1. Cu [Fm-3m], cleavage through a sheet of P on Cu sites in the (100) plane, 3.92 P per nm² or 1 per 4 primitive cells of the plane, neutral cell, cut between atomic planes 1.79 Å apart: DFT (r2SCAN) (remark: not checked against measurements) rigid ΔW_sep per P atom (doped minus pure crystal) -0.83 eV, peak tensile stress in unrelaxed cleavage 20.2 GPa, change in peak cohesive stress (σ_max − σ_max,pure)/σ_max,pure -14.2 %
2. N diffusion along the Σ5 (210)[001] symmetric tilt grain boundary in fcc Au: DFT (PBEsol) (remark: the same calculation in r2SCAN missed its lab check) interstitial N Em ∥ [001] 0.45 eV
3. CH3 adsorbate on Al-terminated Al3Ti(110) bearing 10.7 C atoms nm⁻², surface cell area 1.4 nm²: rev-vdW-DF2 (remark: the surface itself rearranges; the layer rearranges into a lower form than its reference; the layer has a lower arrangement that the search missed; may include a further rebuilding of the surface) nearest surface Al distance from adsorbate C 1.97 angstrom, adsorbate C–H bond length 1.10 angstrom
4. reaction CNH2* → CNH* + H* on Al-terminated D023-ZrAl3(110): harmonic transition-state theory on RPBE//rev-vdW-DF2 log10(kf/s⁻¹) at 200 °C -0.2, log10(kf/s⁻¹) at 300 °C 2.1, log10(kf/s⁻¹) at 400 °C 3.6, log10 of the reverse reaction rate per site in s⁻¹ at unit coverages and 300 °C 5.1
5. gas-phase formation of WH3Br2 and AlH2Br from WH2Br3 and AlH3 via ligand exchange: transition-state theory with Eckart tunneling on PBE0-D3(BJ)//ωB97X-D3(BJ) (remark: not checked against measurements; in ωB97M-V at 300 °C it's limited by collisions, so only an upper bound; overstated, as the saddle lies below the reactants; the pair may be trapped as a complex; strong spin-orbit coupling is left out) log₁₀ of the rate coefficient in cm³ molecule⁻¹ s⁻¹ at 100 °C in the high-pressure limit -9.4, log₁₀ of the rate coefficient in cm³ molecule⁻¹ s⁻¹ at 200 °C in the high-pressure limit -9.3, log₁₀ of the rate coefficient in cm³ molecule⁻¹ s⁻¹ at 300 °C in the high-pressure limit -9.3, log₁₀ of the rate coefficient in cm³ molecule⁻¹ s⁻¹ at 400 °C in the high-pressure limit -9.3
6. RuSi [Pm-3m], vacancy-mediated tin diffusion, from substitutional Sn on the Ru sublattice plus an Ru vacancy, the most stable pair having Sn on an Si site: PBEsol on r2SCAN geometries (remark: not checked against measurements; an upper bound; activation energies built on it missed their lab check) 3D migration barrier 3.46 eV, highest saddle-point energy for solute jumps, relative to the most stable solute–vacancy pair 1.15 eV
7. (101)-oriented alpha-cristobalite SiO2 with a silanol number of 4.9 OH/nm2 (all single silanols), reaction O-GaCl2* + H2O → O-GaCl(OH)* + HCl (co-reactant's ligand exchange; following O-H* + GaCl3 → O-GaCl2* + HCl; the grafted Ga is bonded to one O and one OH of the surface), 1.63 nm² supercell: rev-vdW-DF2//r2SCAN+rVV10 (remark: r2SCAN+rVV10 missed its lab check on barriers; a higher saddle may lie on the way) activation energy from the adsorbed state 1.33 eV, energy of the activated complex with the isolated reactants taken as zero 0.43 eV, transition-state energy relative to the adsorbed products 0.18 eV, overall ΔE‡ including the desorption step (greatest rise from any state to any that follows it) 1.33 eV
8. the reactant complex of the gas-phase ligand exchange RhCl(PF3)2 + SiH(CH3)3 → RhH(PF3)2 + SiCl(CH3)3, singlet: ωB97X-D3(BJ) Si-Cl internuclear distance for the bond formed in going from reactants to products 3.43 angstrom, MBO of the Si–Cl bond that forms in the reaction 0.03
9. OsSi [Pm-3m], free-standing 0.42 nm thick (110) film, 2 atomic layers, 300 K, current along [1-10]: PBEsol + non-self-consistent spin-orbit coupling on rescaled r2SCAN geometries (remark: not checked against measurements) ballistic conductance per unit width at E − EF = -0.2 eV 4.92 G₀/nm, ballistic conductance per unit width at E − EF = -0.1 eV 4.24 G₀/nm, ballistic conductance per unit width at E − EF = +0.1 eV 5.42 G₀/nm, ballistic conductance per unit width at E − EF = +0.2 eV 5.80 G₀/nm
10. the aqueous oxidation of the Si-C bond of Si(OH)2F-CH2SiH3 (a cluster model of SiC or SiCO) by H2O2 with F⁻, 3 further explicit waters, etchant at 1 mol/L, its parts already together, multistep oxidation: r2SCAN-D4/SMD//B3LYP-D4 (remark: this method missed its lab check) overall free-energy barrier ΔG‡ (25 °C, largest climb from the reactants or any earlier minimum) 83.5 kJ/mol, per-bond log10 TST rate (rate in s⁻¹) for 1 M preassociated etchant at T = 25 °C -1.8
11. antipolar orthorhombic (Pbca) HfO2 co-doped with 3.12 cat.% Ba and 3.12 cat.% Mo, fully relaxed Hf30BaMoO64 supercell, one special quasi-random structure: DFT-LDA (remark: not checked against measurements) relative energy with respect to the ferroelectric Pca2_1 phase -23.4 meV per formula unit
12. hydroxylated wz-ZnO(0001) (5.6 μ-OH nm⁻²), Hf atom (bonded to 4 N, and to 2 O of the surface) of intact adsorbed Hf(NMe2)4, θ = 0.92 nm⁻²: r2SCAN+rVV10 (remark: the slab has an unscreened polarization field; a bond of the surface opens) shortest Hf–N bond 2.09 angstrom, d_max(Hf–N) 2.25 angstrom, shortest Hf(adsorbate)–O(surface) bond length 2.21 angstrom, longest Hf–O bond length to the surface 2.22 angstrom, vertical distance above the highest heavy atom of the adsorbate-free surface 1.7 angstrom
13. initial complex formed between Nb(OH)3Cl2 and H2O in the gas phase before protolytic cleavage to Nb(OH)4Cl and HCl, spin-zero state: ωB97X-D3(BJ) scissile Nb–Cl bond distance 2.46 angstrom, Mayer bond order for the niobium–chlorine bond that undergoes cleavage in the reaction 0.83, scissile H–O bond distance 0.97 angstrom, Mayer bond order for the hydrogen–oxygen bond that undergoes cleavage in the reaction 0.94, Nb-O internuclear distance for the bond formed in going from reactants to products 2.36 angstrom, MBO of the Nb–O bond that forms in the reaction 0.33
14. clean TiN(100), surface Ti atom (bonded to 5 N, and to P of the adsorbate; 0.1 Å below the adsorbate-free surface's top heavy atom) beside reacted PCl3 (split into Cl2P (on Ti) and Cl (on Ti)), θ = 0.86 nm⁻²: RPBE ΔSCF on r2SCAN+rVV10 geometries (remark: its lab check passed, but had no case like this; other products may be lower) XPS chemical shift of Ti 2p3/2 from the substrate component -0.01 eV
15. Ge–Si bond oxidation by aqueous H2O2/HF in the GeH3-SiH3 cluster model of SiGe, 3 additional explicit water molecules, 1 M preassociated etchant, stepwise oxidation: PBE0-D3(BJ)/SMD//B3LYP-D4 (remark: this method missed its lab check; ωB97M-V's barriers for Ge and SiGe are far above those from measured etch rates) overall free-energy barrier ΔG‡ (25 °C, largest climb from the reactants or any earlier minimum) 113.6 kJ/mol, per-bond log10 TST rate (rate in s⁻¹) for 1 M preassociated etchant at T = 25 °C -7.1
16. wurtzite AlN, defect pair of zirconium replacing aluminum and yttrium replacing aluminum, charge -1, spin 1, about Cs symmetry, nucleus: N with 2 Al at 1.80 Å, 1 Zr at 2.10 Å and 1 Y at 2.25 Å, 2.1 Å from the atom with the most spin: hybrid DFT (HSE06) (remark: sensitive to the k-mesh) smallest-magnitude principal value of the ¹⁴N hyperfine tensor -0.84 MHz, principal component of A(¹⁴N) with the second-largest magnitude -1.67 MHz, largest-magnitude principal component of the nitrogen-14 hyperfine interaction -3.43 MHz, part of the ¹⁴N hyperfine constant a_iso due to core-electron spin polarization -0.33 MHz